Simulation summary

Calculations on Nb4MnC2S4 in P2/m, monoclinic (+1% uniaxial strain along [100]) with GGA-PBEsol yield an average DOS within approximately ±0.4 eV of the Fermi level of 0.450 states/eV per atom, a spin polarization near E<sub>F</sub> of -12.87 %, a highest spin moment of any atom of 1.597 Bohr magnetons, a ΔE vs. the undeformed cell of 0.959 meV/atom and a uniaxial stress σ (positive in tension) of 2.438 GPa.

With GGA-PBE, we obtain for ordered WGe<sub>0.6</sub>Si<sub>1.4</sub> in Fmm2, No. 42 (ε<sub>biax</sub> = +0.75% in the (001) plane) an average DOS within approximately ±0.4 eV of the Fermi level of 0.175 states/eV per atom, a ΔE vs. the undeformed cell of 2.180 meV/atom and an avg. in-plane stress (+ = tension) of 3.381 GPa.